Crystal, Space group, Case, Method, Remark, Result, expt.
MoReS4, "P-6m2, #187", -, rev-vdW-DF2, -, net moment 0.06 μB per atom, -
HfSi3O8, "R3m, #160", -, DFT-PBEsol, -, theoretical band gap 4.67 eV, -
SnZnTe2, "R-3m, #166", at 3 GPa, DFT-PBE, -, density of states within about 0.2 eV of the Fermi level 0.321 states/eV per atom; mean Fermi velocity 8.413 10⁵ m/s, -
MoSeTe, "P-6m2, #187", +3.6% shear strain between [11-20] and [1-100], optB88-vdW, -, energy relative to the unstrained cell 5.103 meV/atom; shear stress 1.861 GPa, -
Co, Fm-3m, started as Fmmm, DFT-PBEsol, -, net moment 1.64 μB per atom, saturation moment per atom 1.751 μB (β)
ordered Ga0.5Al0.5Te, -, "two-dimensional (2D) nanosheet, +1.6% biaxial strain in its plane", PBEsol+SOC, doubtful, electron affinity 3.80 eV, -
Fe3MnPtNi, "P4mm, #99", -0.75% biaxial strain in the (001) plane, DFT-PBEsol, doubtful, lattice constant a 2.540 Å; lattice constant c 10.71 Å; density 11.45 g/cm³; mean distance to the nearest neighbour 2.481 Å; shortest distance from Ni to its first shell of neighbours 2.479 Å; longest distance from Ni to its first shell of neighbours 2.540 Å, -
AgInPBr, "P2/m, #10", at 3 GPa, DFT (LDA), -, density of states within about 0.4 eV of the Fermi level 0.281 states/eV per atom, -
ScYBiAlO6, "R3, #146", -, DFT-PBE, -, elastic Debye temperature 457.4 K, -
chalcopyrite ZnGeAs2, I-42d, -, HSE06@PBE, -, theoretical smallest direct gap 0.917 eV, band gap 1.16 eV (chalcopyrite)
PdPb2, "I4/mcm, #140", -, DFT-PBEsol, -, density of states within about 0.2 eV of the Fermi level 0.490 states/eV per atom, -
ordered W0.5Mo0.5Te2, -, "two-dimensional (2D) nanosheet, -0.8% biaxial strain in its plane", DFT (LDA), -, "energy relative to the unstrained cell 1.640 meV/atom; mean in-plane stress, positive in tension -0.963 N/m", -